Computed values

With r2SCAN+SOC, we obtain for Ag2SiTe3 (Cc) (remark: The undoped crystal's own electrons and holes change the coefficient by 10 μV/K or more up to 10¹⁸ per cm³ at 600 K and up to 10¹⁹ at 900 K, and the second set's often at heavier doping and lower temperature too. Those values hang on the gap, and on giving electrons and holes the same relaxation time. r2SCAN usually makes a gap too narrow. HSE06 gives these bands a gap of 0.94 eV) a σ/τ (no doping, third principal direction, T = 300 K) of 8.7e-06 ×10¹⁸ per Ω m s, a σ/τ (no doping, third principal direction, T = 600 K) of 0.0073 ×10¹⁸ per Ω m s and a σ/τ (no doping, third principal direction, T = 900 K) of 0.082 ×10¹⁸ per Ω m s.
Calculations on Ba2MgBi2 (Ibam) with r2SCAN+SOC (remark: The undoped crystal's own electrons and holes change the coefficient by 10 μV/K or more up to 10¹⁸ per cm³ at 600 K and up to 10¹⁹ at 900 K, and the second set's often at heavier doping and lower temperature too. Those values hang on the gap, and on giving electrons and holes the same relaxation time. r2SCAN usually makes a gap too narrow. HSE06 gives these bands a gap of 0.51 eV) yield an intrinsic electrical conductivity in the c direction divided by the relaxation time at 300 K of 0.00069 ×10¹⁸ per Ω m s, an intrinsic electrical conductivity in the c direction divided by the relaxation time at 600 K of 0.096 ×10¹⁸ per Ω m s and an intrinsic electrical conductivity in the c direction divided by the relaxation time at 900 K of 0.68 ×10¹⁸ per Ω m s.
With r2SCAN+SOC, we obtain for Ba2VN3 (Cmce) a relaxation-time-normalized electrical conductivity of the undoped crystal at 900 K of 0.00012 ×10¹⁸ per Ω m s.
Calculations on Ga2Te3 (digallium tritelluride) (Cc) with r2SCAN+SOC (remark: The undoped crystal's own electrons and holes change the coefficient by 10 μV/K or more up to 10¹⁸ per cm³ at 900 K, and the second set's often at heavier doping and lower temperature too. Those values hang on the gap, and on giving electrons and holes the same relaxation time. r2SCAN usually makes a gap too narrow. HSE06 gives these bands a gap of 1.15 eV) yield an intrinsic electrical conductivity in the most conductive direction divided by the relaxation time at 600 K of 0.0033 ×10¹⁸ per Ω m s, an intrinsic electrical conductivity in the most conductive direction divided by the relaxation time at 900 K of 0.085 ×10¹⁸ per Ω m s, a second-largest principal value of intrinsic σ/τ at 600 K of 0.0018 ×10¹⁸ per Ω m s, a second-largest principal value of intrinsic σ/τ at 900 K of 0.051 ×10¹⁸ per Ω m s, a σ/τ (no doping, third principal direction, T = 600 K) of 0.0012 ×10¹⁸ per Ω m s and a σ/τ (no doping, third principal direction, T = 900 K) of 0.034 ×10¹⁸ per Ω m s.
With r2SCAN+SOC, we obtain for BaAg2S2 (P-3m1) a σa/τ (undoped, 900 K) of 0.0016 ×10¹⁸ per Ω m s and an intrinsic electrical conductivity in the c direction divided by the relaxation time at 900 K of 0.0015 ×10¹⁸ per Ω m s.
Calculations on GaAl3Sb4 (P-43m) with r2SCAN+SOC (remark: The undoped crystal's own electrons and holes change the coefficient by 10 μV/K or more up to 10¹⁸ per cm³ at 900 K, and the second set's often at heavier doping and lower temperature too. Those values hang on the gap, and on giving electrons and holes the same relaxation time. r2SCAN usually makes a gap too narrow. HSE06 gives these bands a gap of 0.90 eV) yield a relaxation-time-normalized electrical conductivity of the undoped crystal at 300 K of 1.2e-05 ×10¹⁸ per Ω m s, a relaxation-time-normalized electrical conductivity of the undoped crystal at 600 K of 0.0098 ×10¹⁸ per Ω m s and a relaxation-time-normalized electrical conductivity of the undoped crystal at 900 K of 0.12 ×10¹⁸ per Ω m s.
Calculations on Cu2CdSnTe2S2 (Fmm2) with r2SCAN+SOC (remark: The undoped crystal's own electrons and holes change the coefficient by 10 μV/K or more up to 10¹⁹ per cm³ at 300 K, up to 10²⁰ at 600 K and up to 10²⁰ at 900 K, and the second set's often at heavier doping and lower temperature too. Those values, of which some even have their sign reversed, hang on the gap, and on giving electrons and holes the same relaxation time. r2SCAN usually makes a gap too narrow. HSE06 gives these bands a gap of 0.53 eV) yield an intrinsic electrical conductivity in the c direction divided by the relaxation time at 300 K of 0.28 ×10¹⁸ per Ω m s, an intrinsic electrical conductivity in the c direction divided by the relaxation time at 600 K of 1.4 ×10¹⁸ per Ω m s and an intrinsic electrical conductivity in the c direction divided by the relaxation time at 900 K of 3.3 ×10¹⁸ per Ω m s.
Calculations on Li5Pt2H9 (I4/mcm) with HSE06+SOC yield a σa/τ (undoped, 600 K) of 0.0022 ×10¹⁸ per Ω m s, a σa/τ (undoped, 900 K) of 0.047 ×10¹⁸ per Ω m s, an intrinsic electrical conductivity in the c direction divided by the relaxation time at 600 K of 0.0043 ×10¹⁸ per Ω m s and an intrinsic electrical conductivity in the c direction divided by the relaxation time at 900 K of 0.089 ×10¹⁸ per Ω m s.